Calculated properties

At the HSE06 on r²SCAN geometries level, a Ga atom (bonded to 4 O; 3.71 Å from the defect) at an O vacancy holding two H (charge +2; as one H on metal and a hydroxyl; the missing O was bonded to 3 In and 1 Ga; nearest metals In at 2.1 Å, In at 2.2 Å, Ga at 2.3 Å, In at 2.4 Å and Ga at 3.4 Å) in glassy InGaZnO$_{4}$ (remark: such values missed their lab check; a learned potential made the glass) shows a C_Q(⁷¹Ga) of -19.8 MHz.
At the LAK on r²SCAN geometries level, a Ga atom (bonded to 5 O; 3.73 Å from the defect) at interstitial H (charge -1; as H on metal; nearest metals Ga at 1.6 Å, Ga at 2.3 Å, Ga at 2.6 Å, Ga at 2.7 Å and Ga at 3.1 Å) in amorphous Ga2O3 (remark: such values missed their lab check; a learned potential made the glass; usually not the lowest form at this charge; includes a lasting rearrangement of the glass) shows a C_Q(⁷¹Ga) of -17.7 MHz.